Within RPBE on r2SCAN geometries, Ir$_{\mathrm{i}}$ migration in MoSi$_{2}$ in I4/mmm, tetragonal (remark: not checked against measurements; may not be converged with the cell's size) is found to have a solution energy at the highest saddle point, relative to bulk Ir of 7.16 eV.